Computed values

formula, space group, method, result
NaGeAs, R3m, RPA@r²SCAN, formation energy -0.35 eV per atom
tetragonal Hg4S2SeTe, "P-4m2, #115", PET-MAD-S 1.6 (machine-learned potential), volume 29.2 Å³ per atom